DFT-HSE06 run on sapphire (Al₂O₃), defect pair of aluminum-site magnesium and aluminum-site carbon (Mg_Al–C_Al), charge +3, spin 3/2, about C1 symmetry, nucleus: O with 3 Al at 1.88 to 2.02 Å, with the most spin (remark: the ground state is unsure) finished: isotropic ¹⁷O hyperfine coupling a = -18.6 MHz, axial ¹⁷O hyperfine coupling b (A∥ = a + 2b) = -39.6 MHz, quadrupole coupling eQVzz/h of ¹⁷O = -12.0 MHz, field-gradient asymmetry η = 0.17, net spin on the atom (in its Voronoi cell) = 0.776 electrons, net s spin on the atom (in its PAW sphere) = 0.013 electrons
DFT-HSE06 run on HfO2 (Pca21), Al on Hf's site next to a vacancy of O, charge +2, spin 1/2, on the O site with 4 Hf at a mean 2.18 Å, about C1 symmetry, nucleus: O with 1 Al at 1.93 Å and 2 Hf at 2.32 to 2.50 Å, with the most spin (remark: the electron may be partly the host's own) finished: isotropic ¹⁷O hyperfine coupling a = -47.8 MHz, axial ¹⁷O hyperfine coupling b (A∥ = a + 2b) = -115 MHz, quadrupole coupling eQVzz/h of ¹⁷O = -12.3 MHz, field-gradient asymmetry η = 0.32, net spin on the atom (in its Voronoi cell) = 0.753 electrons, net s spin on the atom (in its PAW sphere) = 0.012 electrons
r2SCAN on HSE06 geometries run on monoclinic ZrO2 (P21/c), Co on Zr's site, charge 0, spin 5/2, about C1 symmetry, nucleus: O with 1 Co at 2.06 Å and 3 Zr at 2.13 to 2.24 Å, 2.06 Å from the atom with the most spin (remark: in a test radical the isotropic part was over 25% off the all-electron value) finished: isotropic ¹⁷O hyperfine coupling a = -11.7 MHz, axial ¹⁷O hyperfine coupling b (A∥ = a + 2b) = -2.94 MHz
DFT-HSE06 run on β-Ga₂O₃ (#12), defect pair of interstitial lithium and gallium-site zinc (Liᵢ–Zn_Ga), charge +2, spin 1, on the Ga site with 4 O at a mean 1.84 Å, about Cs symmetry, nucleus: O with 3 Ga at 1.86 to 1.99 Å, 2.43 Å from the atom with the most spin, mean of 2 alike finished: isotropic ¹⁷O hyperfine coupling a = -22.3 MHz, axial ¹⁷O hyperfine coupling b (A∥ = a + 2b) = -15.0 MHz, quadrupole coupling eQVzz/h of ¹⁷O = 2.51 MHz, field-gradient asymmetry η = 0.04, net spin on the atom (in its Voronoi cell) = 0.172 electrons, net s spin on the atom (in its PAW sphere) = 0.006 electrons